Q: What does HSE06 give for Tl2TiO5 [Pnma]?
A: The calculated E<sub>g</sub>^dir is 1.92 eV, the calculated band-gap energy (incl. SOC) is 1.91 eV, the mass density is 8.77 g/cm3 and the E<sub>compound</sub> − E<sub>competing</sub> phases is -1 meV per atom.

Task: estimate the HSE06 result for TeS<sub>7</sub> [P2<sub>1</sub>/c, #14].
Answer: calculated E<sub>g</sub>^dir 2.62 eV

Q: What does r²SCAN give for the defect chalcopyrite zinc gallium selenide (102) surface?
A: The surface formation energy is 0.53 J m⁻².

Q: What does rev-vdW-DF2 give for Bi<sub>2</sub>Be<sub>3</sub>Cl<sub>12</sub> [Amm2, #38]?
A: The mean atomic volume is 27.1 A^3/atom.

Q: What does r²SCAN give for Zr<sub>3</sub>Mo<sub>2</sub>Co<sub>2</sub>Si<sub>2</sub> [R-3m, #166]?
A: The mass density is 7.07 g/cm3, the E<sub>compound</sub> − E<sub>competing</sub> phases is 260 meV per atom, the cohesion energy is 5.57 eV atom⁻¹ and the total DOS at the Fermi energy is 0.37 per eV per atom.

Task: estimate the r²SCAN result for In6B [Cm].
Answer: mean atomic volume 25.8 A^3/atom

Q: What does HSE06 give for K<sub>12</sub>BiInSn<sub>4</sub>O<sub>18</sub> [Cm, #8]?
A: The calculated VBM–CBM gap is 2.86 eV.

Task: estimate the r2SCAN+rVV10 result for Na15Nd12Bi7O36 [P1].
Answer: mean atomic volume 15.7 A^3/atom

Task: estimate the r2SCAN+rVV10 result for Sr2PtGe [Amm2] (species: Ag Cu Ir Ni Pd Rh Zn).
Answer: energy given off on taking up solid Zn 0.59 eV per Zn atom and weight gain in the first step of zinc uptake 3.7 %

Task: estimate the HSE06 result for LuBi<sub>3</sub>O<sub>6</sub> [R-3, #148].
Answer: magnetic moment per atom 0.00 μB/atom

Q: What does r2SCAN+rVV10 give for Bi<sub>2</sub>FeTe<sub>5</sub> [Pm, #6]?
A: The magnetic moment per atom is 0.00 μB/atom.

Task: estimate the r²SCAN result for Y2BC2H [Pnma].
Answer: mean atomic volume 14.2 A^3/atom

Q: What does r2SCAN+rVV10 give for Y<sub>2</sub>BiO<sub>5</sub> [P2<sub>1</sub>/c, #14]?
A: The E<sub>form</sub> is -2.90 eV atom⁻¹.

Q: What does r2SCAN+rVV10 give for Na<sub>11</sub>BiSn<sub>4</sub>O<sub>16</sub> [P2, #3]?
A: The magnetic moment per atom is 0.00 μB/atom.

Q: What does r²SCAN give for Mg<sub>2</sub>CrO<sub>4</sub> [Pbcm, #57]?
A: The energy lowering from the trial's own spin structure to the most stable one found, whether collinear or non-collinear is 0.0 meV per magnetic atom, the energy gain of noncollinear order at fixed geometry is 0.0 meV per magnetic atom, the energy lowering from the most stable collinear to a non-collinear spin structure is 0.0 meV per magnetic atom, the stabilisation energy of non-coplanar magnetic order with respect to the lowest-energy planar or collinear order is 0.0 meV per magnetic atom, the net magnetization after relaxing the spin orientations is 0.00 T and the m<sub>net</sub> per magnetic atom (spins free to rotate) is 0.00 Bohr magnetons.

Task: estimate the r²SCAN result for Ti<sub>7</sub>Ge [P-6m2, #187].
Answer: largest atomic magnetic moment 0.63 Bohr magnetons, spontaneous magnetization 0.01 T and modulus of the electron spin polarization P(E<sub>F</sub>) 4 %

Q: What does r²SCAN give for HfMoN [P4/nmm]?
A: The B<sub>0</sub> is 268 GPa.

Q: What does r²SCAN give for Zn<sub>3</sub>RuO<sub>5</sub> [Pmm2, #25]?
A: The largest atomic magnetic moment is 0.92 Bohr magnetons, the spontaneous magnetization is 0.00 T and the modulus of the electron spin polarization P(E<sub>F</sub>) is 13 %.

Q: What does r²SCAN give for FePd<sub>6</sub>Au [C2/m, #12]?
A: The mass density is 12.35 g/cm3, the E<sub>compound</sub> − E<sub>competing</sub> phases is 9 meV per atom, the cohesion energy is 4.21 eV atom⁻¹ and the total DOS at the Fermi energy is 0.67 per eV per atom.

Task: estimate the G0W0 from r2SCAN, before the exciton result for LiBa2Al(BF4)2F6 [R3].
Answer: calculated E<sub>g</sub> (G0W0, no excitonic correction) 12.69 eV

Task: estimate the r²SCAN result for Zr<sub>2</sub>Mn<sub>3</sub>Be<sub>14</sub> [R-3m, #166].
Answer: largest atomic magnetic moment 2.63 Bohr magnetons, spontaneous magnetization 0.00 T, modulus of the electron spin polarization P(E<sub>F</sub>) 0.00 % and energetic preference for ferromagnetism over the lowest-lying alternative ordering -161 meV per magnetic atom

Q: What does r²SCAN give for the Ti<sub>2</sub>BC (0001) surface [P-3m1, #164]?
A: The surface formation energy is 1.88 J m⁻².

Task: estimate the r²SCAN result for the VMn<sub>2</sub>C (011) surface [Pnma, #62].
Answer: surface formation energy 2.69 J m⁻²

Q: What does r2SCAN+rVV10 give for Bi<sub>3</sub>InTe<sub>6</sub> [R3m, #160]?
A: The mean atomic volume is 34.8 A^3/atom.

Q: What does r²SCAN give for the (101) surface of chalcopyrite AgGaSe2 [I-42d]?
A: The surface formation energy is 0.36 J m⁻².

Q: What does r²SCAN give for Zr<sub>3</sub>Ta<sub>2</sub>Ga<sub>2</sub>Si [Cmcm, #63]?
A: The shear modulus G is 96 GPa and the Young's modulus of elasticity is 239 GPa.

Task: estimate the HSE06 result for GdScUO6 [Pmmn].
Answer: calculated E<sub>g</sub>^dir 3.02 eV

Q: What does r²SCAN give for Ru<sub>2</sub>Ge [Pnma, #62]?
A: The shear modulus G is 99 GPa and the Young's modulus of elasticity is 263 GPa.

Task: estimate the r²SCAN result for the LaZn<sub>2</sub> (121) surface [Imma, #74].
Answer: surface formation energy 0.95 J m⁻²

Task: estimate the r2SCAN+U result for Mn<sub>3</sub>F<sub>10</sub> [Cmmm, #65].
Answer: mean atomic volume 13.1 A^3/atom

Task: estimate the r²SCAN result for Ti<sub>5</sub>Co<sub>2</sub>GaC<sub>5</sub> [P4/mmm, #123].
Answer: largest atomic magnetic moment 1.14 Bohr magnetons, spontaneous magnetization 0.00 T, modulus of the electron spin polarization P(E<sub>F</sub>) 0.00 % and energetic preference for ferromagnetism over the lowest-lying alternative ordering -10 meV per magnetic atom

Task: estimate the r²SCAN result for Mn<sub>2</sub>Ti<sub>3</sub>N<sub>5</sub> [P4/mmm, #123].
Answer: mean atomic volume 9.4 A^3/atom